We ran r2SCAN+rVV10 on a free-standing (100) film of 2 cation layers cut from antipolar orthorhombic (Pbca) Hf0.5Zr0.5O2 (indexed on a 10.0 × 5.2 × 5.1 Å cell, Hf and Zr in alternate planes, bare) (remark: not checked against measurements; the k-mesh can miss a band edge) and found that its E$_{vac}$ − E$_{CBM}$(bulk) averaged over both faces is 2.91 eV.

We ran one-shot HSE06 on r2SCAN+rVV10 orbitals and geometries on an m-ZrO$_{2}$ (-111) slab in vacuum (P21/c, 6 cation layers) (H$_{2}$O coverage of 2 per 44 Å² on each side) (remark: not checked against measurements; sensitive to the arrangement of H; the k-mesh can miss a band edge) and found that its E$_{vac}$ − E$_{CBM}$(bulk) averaged over both faces is 2.04 eV.

We ran one-shot HSE06 on r2SCAN+rVV10 orbitals and geometries on an m-HfO$_{2}$ (111) slab in vacuum (P21/c, 2 cation layers) (H$_{2}$O coverage of 4 per 49 Å² on each side) (remark: not checked against measurements; sensitive to the arrangement of H; the k-mesh can miss a band edge) and found that its E$_{vac}$ − E$_{CBM}$(bulk) averaged over both faces is 1.38 eV.